Computed values

| Compound | Functional | Remark | Segregation energy from the same defect in bulk WSi2 (negative if bound) [eV] |
|---|---|---|---|
| diffusion of the Si self-interstitial along the (112)[1-10] symmetric tilt grain boundary in C11b WSi2 | RPBE | not checked against measurements | -4.59 |